First-principles data

## pristine (101) facet of anatase TiO₂, surface Ti atom (bonded to 3 O, and to N of the adsorbate; 0.9 Å above the adsorbate-free surface's top heavy atom) beside the adsorbed product of the step Hf(NMe2)3* → Hf(NMe2)2* + NMe2* (earlier: Hf(NMe2)4 dissociates at its bond to NMe2), at a coverage of 0.86/nm²
r2SCAN ΔSCF on r2SCAN+rVV10 geometries results
remark: its lab check passed, but had no case like this; the product may have lower forms; less sure, as electrons probably drifted into a level that the hole pulls down; less sure for a transition metal in a compound
Ti 2p3/2 BE shift from the substrate signal: -1.16 eV
Ti 2p3/2 core-level shift from the substrate line (final-state part only): 0.20 eV

## (111) surface of TiN with a full NH overlayer where the next nitrogen layer would lie, Ti atom (in F3Ti; bonded to 3 F, and to N of the surface) of the adsorbed product of the step N-H* + TiF4 → N-TiF3* + HF, at a coverage of 1.08/nm²
RPBE ΔSCF on r2SCAN+rVV10 geometries results
remark: not checked against measurements; an idealized termination; the product may have lower forms; less sure for a transition metal in a compound
shift in Ti 2p3/2 core ionisation energy (binding energy plus adsorbate-free surface work function) relative to titanium attached to 4 F in TiF₄ gas: -8.28 eV

## hydroxylated wurtzite ZnO(101̄0) slab with surface densities of 3.0 terminal OH, 3.0 bridging OH and 3.0 H₂O per nm², Ti atom (in C9H21O3Ti; bonded to 3 O, and to O of the surface) of the adsorbed product of the step O-H* + Ti(OiPr)4 → O-Ti(OiPr)3* + iPrOH, at a coverage of 0.75/nm²
PBEsol ΔSCF on r2SCAN+rVV10 geometries results
remark: not checked against measurements; the product may have lower forms; less sure, as electrons probably drifted into a level that the hole pulls down; less sure for a transition metal in a compound
core-level Ti 2p3/2 binding-energy shift (relative to Ti bonded to 4 O in gaseous Ti(OiPr)4): -1.02 eV

## pristine (001) facet of C54-type TiSi₂, surface Ti atom (bonded to 7 Si, and to O of the adsorbate; 0.1 Å above the adsorbate-free surface's top heavy atom) beside intact adsorbed SiMe3(OMe), at a coverage of 0.64/nm²
r2SCAN ΔSCF on r2SCAN+rVV10 geometries results
remark: its lab check passed, but had no case like this; the thin slab distorts; the surface is metastable, as it has a lower form; at best metastable, as a reacted form is lower; a bond of the surface opens
Ti 2p3/2 BE shift from the substrate signal: 0.74 eV
initial-state contribution to the Ti 2p3/2 core-level shift relative to the substrate peak: 1.13 eV
Ti 2p3/2 core-level shift from the substrate line (final-state part only): -0.39 eV

## α-cristobalite SiO₂(101) with OSiMe3 and OH coverages of 2.4 and 2.4 nm⁻², Ti atom (bonded to 4 Br, and to O of the surface) of intact adsorbed TiBr4, at a coverage of 0.61/nm²
r2SCAN ΔSCF on r2SCAN+rVV10 geometries results
remark: not checked against measurements; one of several forms of this termination; less sure, as electrons probably drifted into a level that the hole pulls down; less sure for a transition metal in a compound
Ti 2p3/2 CLS relative to Ti coordinated to 4 Br in an isolated TiBr₄ molecule: -1.50 eV
final-state term of ΔBE(Ti 2p3/2) vs. gas-phase TiBr₄ (reference Ti bonded to 4 Br): -1.03 eV